Calculations on V$_3$Ca$_5$O$_{12}$Cl apatite with r²SCAN yield a ΔE(VB1–VB2) of 0.00 eV.
Calculations on tetragonal HgTlI (space group P4/nmm, #129) with r²SCAN+rVV10 yield a ΔE(VB1–VB2) of 1.07 eV.
With r²SCAN, we obtain for trigonal NbHfLaO$_6$ (space group P-31c, #163) a ΔE(VB1–VB2) of 0.02 eV.
Calculations on orthorhombic HgH$_4$TeO$_6$ (space group Pna2$_1$, #33) with r²SCAN+rVV10 yield a ΔE(VB1–VB2) of 0.00 eV.
With r²SCAN, we obtain for orthorhombic Ga$_5$P$_3$Se$_3$ (space group Pmm2, #25) a ΔE(VB1–VB2) of 0.76 eV.
Calculations on RbPbPrBr6 (space group P-31c) with r²SCAN+rVV10 yield a ΔE(VB1–VB2) of 0.00 eV.
With r²SCAN, we obtain for LaAg(SeO4)2 (space group P-1) a ΔE(VB1–VB2) of 0.00 eV.
Calculations on C10H13N3O (space group P-1) with r²SCAN+rVV10 yield a ΔE(VB1–VB2) of 0.07 eV.